When VPd7 in I4/mmm, #139 is calculated with DFT-HSE06, the lowest optical phonon at the zone centre (negative if imaginary) is 77.96 cm⁻¹.